DFT results

With DFT (LDA), we obtain for Zr3Ni4BiAsSb2 (I222) (remark: doubtful: it includes the strain energy of another functional's geometry) an energy of mixing from Zr3Ni4Bi2Sb2 and Zr3Ni4As2Sb2 in the I-42m structure of 11.06 meV/atom.